Simulation summary

crystal; space group; theory; volume-normalised absorption cross-section of a small spherical particle in water over 400–700 nm [μm²/μm³]; volume-normalised absorption cross-section of a small spherical particle in water over 700–1350 nm [μm²/μm³]
V6CoNi; Pm-3; r²SCAN; 10; 2.4
GeRh2Zn2; P4/mbm; r²SCAN; 18; 6.9
YPdPt2; P4/mmm; r²SCAN; 9.6; 5.3
AgGaLa2; Fm-3m; r²SCAN; 20; 5.3
Al4RhRu3; I4/mmm; r²SCAN; 22; 8.4
NiPtTa; Ama2; r²SCAN; 6.5; 3.6
Pr3Si2; P4/mbm; r²SCAN; 17; 6.3
Ge5Se6; C2/m; r²SCAN; 9.3; 4.8
AgAl3Ca; Cmcm; r²SCAN; 13; 6.5
Ca8AuIn2; C2/m; r²SCAN; 34; 6.1
Bi2Ga2Rb; I4/mmm; r2SCAN+rVV10; 13; 6.6
Hf6GaAs2; P-62m; r²SCAN; 16; 3.4
Y2PtGa3; Cm; r²SCAN; 16; 5.5
BaSrRh2Si2; P4mm; r2SCAN+rVV10; 23; 7.8
Ba2Sn3Zn6; P-62m; r²SCAN; 11; 3.7
AgAu2Ga; P4/mmm; r²SCAN; 18; 2.1
Cu6GeZn; P-6m2; r²SCAN; 22; 2.4
IrSi3Tb; I4mm; r²SCAN; 11; 4.7
Al2Pt3Rh; Pmc21; r²SCAN; 16; 4.1
NiTaZn; Pmma; r²SCAN; 11; 3.9
Ca2Pt3Si4Ta; P-4m2; r²SCAN; 20; 5.4
La3Zr; I4/mmm; r²SCAN; 12; 3.0
SrPtSn4; Cmcm; r²SCAN; 15; 4.0
AlGeLaY; Amm2; r²SCAN; 13; 5.7